DFT results

| Formula | Space group | Case | Functional | Remark | Ionization potential (IP) [eV] |
|---|---|---|---|---|---|
| Sr3Cd2P4 | C2/m | (010) surface, 8.6 Å film | PBEsol | - | 3.20 |
| tetragonal K$_{2}$LiScCl$_{6}$ (100) | I4/m, No. 87 | 13.8 Å film | r2SCAN | - | 7.24 |
| orthorhombic ordered PbSe$_{0.6}$Te$_{0.4}$ (010) | Immm, No. 71 | 12.5 Å film | SCAN+rVV10 | - | 4.56 |
| SrAuP | P213 | (001) surface, 9.8 Å film | r²SCAN+SOC | - | 3.82 |
| HfO$_{2}$ | - | (100) slab, about 7 Å thick | rev-vdW-DF2 | - | 6.17 |
| trigonal ordered In$_{0.25}$Al$_{0.75}$As$_{0.5}$Sb$_{0.5}$ (11$\bar{2}$0) | P3m1, No. 156 | 8.5 Å film | optB88-vdW | - | 5.18 |
| HgZn2S3 | - | (11-20) film, about 8 Å thick (on the ordered crystal's own axes) | PBEsol+D3(BJ) | - | 5.91 |
| Ga5P2As2Sb | C2 | (100) surface, 17.9 Å film | HSE06 | - | 5.10 |
| KMnO₄ (potassium permanganate) | Pnma | (001)-oriented surface, t_film = 3.7 Å | HSE06 | - | 8.51 |
| TeAsCl | - | neutral missing Cl atom (VCl) in a sheet, 36-atom cell | HSE06 | doubtful | 5.79 |
| Cs$_{2}$MoOF$_{5}$ | - | (100) slab, about 10 Å thick ({110} on the underlying cubic axes) | vdW-DF-cx | - | 4.18 |
| orthorhombic ZnAlNO (100) | Pca2$_{1}$, No. 29 | 11.0 Å film | HSEsol | - | 6.26 |
| orthorhombic ordered Sn$_{0.5}$Si$_{2}$Ge$_{1.5}$C (100) | Imm2, No. 44 | 3.5 Å film | PBEsol | - | 5.07 |
| orthorhombic CsHO (100) | Pnma, No. 62 | 4.4 Å film | PBEsol | - | 3.55 |
| Ge$_{2}$Bi$_{2}$Se$_{5}$ | - | 2D sheet | r2SCAN | - | 5.63 |
| pyrite PdN2 | Pa-3 | (110) surface, 3.4 Å film | HSE03 | - | 4.68 |
| monoclinic CaBi$_{2}$O$_{4}$ (001) | C2/m, No. 12 | 12.2 Å film | LDA | - | 5.85 |
| rhombohedral ordered Ca$_{2}$NCl$_{0.5}$I$_{0.5}$ (11$\bar{2}$0) | R$\bar{3}$m, No. 166 | 5.5 Å film | PBEsol | - | 3.01 |
| orthorhombic K$_{2}$PdF$_{3}$Br (010) | Amm2, No. 38 | 19.8 Å film | HISS+SOC | - | 6.23 |
| rhombohedral SrHfP$_{2}$ (11$\bar{2}$0) | R3m, No. 160 | 7.6 Å film | LDA | - | 3.44 |
| tetragonal ordered ZnSe$_{0.2}$Te$_{0.8}$ (100) | I$\bar{4}$m2, No. 119 | 4.2 Å film | vdW-DF2 | - | 5.59 |
| tetragonal ordered In$_{0.8}$Al$_{0.2}$N (100) | I$\bar{4}$m2, No. 119 | 6.9 Å film | HSE12 | doubtful: the cells may differ in a second way, such as a distortion that only some of them made, so their differences needn't come from the stated change | 5.97 |
| trigonal Nb$_{3}$TeI$_{7}$ | P3m1, No. 156 | 2D sheet, 3 layers | r²SCAN+D3(BJ) | doubtful | 4.17 |
| monoclinic B$_{2}$S$_{2}$O$_{9}$ | C2, No. 5 | 2D sheet, 3 layers | r²SCAN+D3(BJ) | - | 9.94 |
| tetragonal NdSF (100) | P4/nmm, No. 129 | 5.8 Å film | r2SCAN | doubtful: the cell isn't fully relaxed | 5.49 |
| monoclinic ZrS$_{3}$ | P2$_{1}$/m, No. 11 | 2D sheet, 1 layer | LDA | - | 6.12 |
| trigonal MgCuAs (11$\bar{2}$0) | P3m1, No. 156 | 8.2 Å film | r2SCAN | - | 4.46 |
| KIrSe2 | R-3m | (11-20) surface, 11.6 Å film | N12-SX | - | 3.79 |
| MgBeZn2Te4 | P3m1 | (11-20) surface, 8.5 Å film | PBEsol | - | 5.45 |
| orthorhombic CaO$_{4}$Cl$_{2}$ | Ccce, No. 68 | 2D sheet, 1 layer | HSE06+D3 | - | 5.76 |
| triclinic CdAlCl$_{4}$ | P$\bar{1}$, No. 2 | 2D sheet, 1 layer | mBEEF | - | 6.92 |
| orthorhombic Ag$_{2}$S (001) | P2$_{1}$2$_{1}$2$_{1}$, No. 19 | 7.1 Å film | HSE06 | - | 5.74 |